First-principles data

F interstitial in amorphous Ga-Zn-O (Ga:Zn = 5:1), site where it relaxes to a fluoride ion in charge state -1, F coordinated to two Ga atoms at 1.96 and 2.03 Å, E_F at the CBM, relative to ½F2 by HISS (remark: a learned potential made the glass; not checked against measurements; one site in one model; includes a lasting rearrangement of the glass) => energy required to form the defect in charge state -1 -4.12 eV